DFT results

[r2SCAN-D4//ωB97X-D3(BJ)] gas-phase reaction e + BN → B⁺ + N + 2e, parent molecule: boron mononitride (remark: not checked against measurements): thermodynamic threshold energy at 0 K = 13.55 eV
[CCSD(T)//ωB97X-D3(BJ)] gas-phase dissociative electron attachment e⁻ + AsHEt → AsEt⁻ + H (remark: not checked against measurements): thermodynamic threshold energy at 0 K = 2.07 eV
[r2SCAN-D4//ωB97X-D3(BJ)] electron-impact ion-pair formation from gas-phase V(SH) giving V⁺ + SH⁻ (remark: not checked against measurements): thermodynamic threshold energy at 0 K = 7.99 eV
[ωB97M-V//ωB97X-D3(BJ)] the gas-phase dissociative ionization e⁻ + Hacnac → acnac + H⁺ + 2 e⁻, parent molecule: 4-methylamino-3-penten-2-one, acnac: the neutral radical of the 4-methylamino-3-penten-2-onato ligand: thermodynamic threshold energy at 0 K = 17.52 eV
[PBE0-D3(BJ)//ωB97X-D3(BJ)] gas-phase dissociative electron attachment e⁻ + ZrCl3(StBu) → ZrCl2(StBu) + Cl⁻ (remark: not checked against measurements): thermodynamic threshold energy at 0 K = 1.45 eV
[PBE0-D3(BJ)//ωB97X-D3(BJ)] Cl-atom loss on electron ionization of gaseous WOCl4(OH2) (products: WOCl3(OH2)⁺ + Cl + 2 e⁻) (remark: not checked against measurements): thermodynamic threshold energy at 0 K = 10.53 eV
[r2SCAN-D4//ωB97X-D3(BJ)] gas-phase dissociative ionization e⁻ + Zr(NH2)(NMe2)2 → Zr(NMe2)2 + NH2⁺ + 2 e⁻ (remark: not checked against measurements; a ground state's spin is unsure): thermodynamic threshold energy at 0 K = 15.39 eV
[PBE0-D3(BJ)//ωB97X-D3(BJ)] the gas-phase dissociative ionization e⁻ + ZrOF2 → ZrF2 + O⁺ + 2 e⁻ (remark: not checked against measurements; a ground state's spin is unsure): thermodynamic threshold energy at 0 K = 21.12 eV
[B2GP-PLYP-D3(BJ)//ωB97X-D3(BJ)] gas-phase dissociative electron attachment e⁻ + ZnCl2(NHMe2) → ZnCl(NHMe2)⁻ (as loosely held pieces) + Cl (remark: not checked against measurements): thermodynamic threshold energy at 0 K = 2.96 eV
[B2GP-PLYP-D3(BJ)//ωB97X-D3(BJ)] the gas-phase dissociative ionization e⁻ + ZnMe(iPr) → ZnMe⁺ + iPr + 2 e⁻ (remark: not checked against measurements): thermodynamic threshold energy at 0 K = 9.84 eV
[PBE0-D3(BJ)//ωB97X-D3(BJ)] the gas-phase dissociative electron attachment e⁻ + ZrCl3(OSiH3) → ZrCl2(OSiH3)⁻ + Cl (remark: not checked against measurements): thermodynamic threshold energy at 0 K = 3.93 eV
[B2GP-PLYP-D3(BJ)//ωB97X-D3(BJ)] gas-phase dissociative electron attachment e⁻ + GeMe2(NH2) → GeMe(NH2)⁻ + CH3 (remark: not checked against measurements): thermodynamic threshold energy at 0 K = 1.54 eV
[ωB97M-V//ωB97X-D3(BJ)] Ir(CO) + I⁻ channel of DEA to gaseous IrI(CO) (remark: not checked against measurements; a ground state's spin is unsure): thermodynamic threshold energy at 0 K = -0.59 eV
[CCSD(T)//ωB97X-D3(BJ)] reaction SnBr3I(g) + e⁻ → SnBr2I⁻(g) + Br(g) (remark: not checked against measurements): thermodynamic threshold energy at 0 K = -1.07 eV
[B2GP-PLYP-D3(BJ)//ωB97X-D3(BJ)] gas-phase ion-pair formation e⁻ + GaCl2(NEt2) → GaCl2⁻ + NEt2⁺ (rearranged) + e⁻ (remark: not checked against measurements): thermodynamic threshold energy at 0 K = 5.28 eV
[ωB97M-V//ωB97X-D3(BJ)] ion-pair dissociation of gaseous CuO into Cu⁺ and O⁻ by electron impact (remark: not checked against measurements): thermodynamic threshold energy at 0 K = 9.07 eV